Computed values

1. monoclinic Y₂AgNpO₈ (yttrium silver neptunium oxide) (space group C2/m): r2SCAN meta-GGA (remark: Its Ag is formally divalent, but has no moment here. Opposed spins weren't tried, and may lie lower and have a far wider gap, so this state and its values may be false) theoretical E_gap 0.99 eV
2. Y2CoRhC (space group P4/mmm): r2SCAN meta-GGA theoretical E_gap 0.00 eV
3. triclinic C₁₆H₁₁Cl₃O₅ (space group P1̄): HSE06 hybrid DFT theoretical E_gap 2.21 eV
4. tetragonal BaCoZnGa₂ intermetallic (space group P4/mmm): r2SCAN meta-GGA theoretical E_gap 0.00 eV
5. tetragonal YbY₂S₄ (ytterbium yttrium sulfide) (space group I4̄2d): HSE06 hybrid DFT theoretical E_gap 1.74 eV
6. triclinic C₂₂H₁₃IO₂ (space group P1̄): HSE06 hybrid DFT theoretical E_gap 3.53 eV
7. orthorhombic SrScAsH₂ (space group Cmcm): HSE06 hybrid DFT theoretical E_gap 0.31 eV
8. orthorhombic AgBiSnSe₄ (silver bismuth tin selenide) (space group Imma): HSE06 hybrid DFT theoretical E_gap 0.22 eV
9. hexagonal Sc₃Ru₃AsP₂ (space group P6̄2m): HSE06 hybrid DFT theoretical E_gap 0.00 eV
10. hexagonal TiSnSe₂ (titanium tin selenide) (space group P6̄m2): HSE06 hybrid DFT theoretical E_gap 0.00 eV
11. monoclinic KNaRuO₄ (potassium sodium ruthenium oxide) (space group P2₁/m): r2SCAN meta-GGA theoretical E_gap 1.30 eV
12. cubic La₆Pt₁₃Zn₄ intermetallic (space group Im3̄m): r2SCAN meta-GGA theoretical E_gap 0.00 eV
13. monoclinic Sr₂PH (space group P2₁/c): r2SCAN meta-GGA theoretical E_gap 1.93 eV
14. tetragonal BaYCoMnO₅ (space group P4mm): HSE06 hybrid DFT theoretical E_gap 0.00 eV
15. Mg9In2Al (space group P4/mmm): r2SCAN meta-GGA theoretical E_gap 0.00 eV
16. K2InPuCl6 (space group P21/c): HSE06 hybrid DFT theoretical E_gap 3.11 eV
17. Sr2AcPaP4 (space group P2/m): HSE06 hybrid DFT theoretical E_gap 0.73 eV
18. LiSrScBr6 (space group P-31c): HSE06 hybrid DFT theoretical E_gap 4.60 eV
19. monoclinic SrAuScS₃ (strontium gold scandium sulfide) (space group P2₁/m): HSE06 hybrid DFT theoretical E_gap 0.00 eV
20. triclinic C₁₈H₃₀F₂O₂P₂ (space group P1̄): HSE06 hybrid DFT theoretical E_gap 3.98 eV
21. PbCoPtO6 (space group P-31c): r2SCAN+U theoretical E_gap 0.00 eV
22. monoclinic Ca₃In₂Br₈ (calcium indium bromide) (space group C2/m): HSE06 hybrid DFT theoretical E_gap 4.23 eV
23. SnO(SO4) (space group C2/c): GW (G0W0 from r2SCAN) theoretical E_gap 6.04 eV
24. hexagonal Ba₃NdRu₂O₉ (barium neodymium ruthenium oxide) (space group P6₃/m): HSE06 hybrid DFT (remark: 4f levels left out) theoretical E_gap 1.47 eV
25. weberite-type Na₂Te₂O₇: r2SCAN meta-GGA theoretical E_gap 1.61 eV
26. orthorhombic RbSi₂BO₆ (space group P2₁2₁2₁): HSE06 hybrid DFT theoretical E_gap 7.23 eV
27. fcc neptunium dihydride: HSE06 hybrid DFT theoretical E_gap 0.00 eV
28. tetragonal Sr₆N₂Po₃ (space group I4/mmm): HSE06 hybrid DFT theoretical E_gap 1.28 eV
29. Fr2NaEuCl6 (space group Fm-3m): HSE06 hybrid DFT theoretical E_gap 2.51 eV
30. tetragonal Sc₂MgGe₂ (scandium magnesium germanide) (space group P4/mbm): HSE06 hybrid DFT theoretical E_gap 0.00 eV
31. trigonal LiSrVF₆ (lithium strontium vanadium fluoride) (space group P3̄1c): r2SCAN+U theoretical E_gap 1.87 eV
32. cubic YScIr₂ intermetallic (space group Fm3̄m): r2SCAN meta-GGA theoretical E_gap 0.00 eV